Compound & Case & Functional & Remark & Adsorption energy (negative if bound) [eV] \\
\hline
1,4-di-tert-butyl-1,4-diazabutadiene adsorbed on α-cristobalite SiO2(101) with 4.9 single silanols per nm² & coverage 0.61 per nm², intact & rev-vdW-DF2//r2SCAN+rVV10 & the same calculation in r2SCAN+rVV10 missed its lab check & -1.04 \\
HF at the CH3-terminated Si(111) surface, one CH3 per topmost Si & not dissociated, surface concentration 0.87E14 cm-2 & RPA@PBEsol//r2SCAN+rVV10 & not checked against measurements & -0.06 \\